- C-doped GaSb (F-43m, 6.25% of Ga sites substituted, 1.1×10²¹ cm⁻³), neutral dopant in a periodic supercell, lattice parameters fixed at undoped r2SCAN+rVV10 values, -43m site symmetry: r²SCAN (remark: not checked against measurements) mean NN distance d_NN of C 2.339 Å, distance of C from the ideal lattice position 0.00 Å, ⟨d_NN⟩ of the replaced atom in the pure host 2.643 Å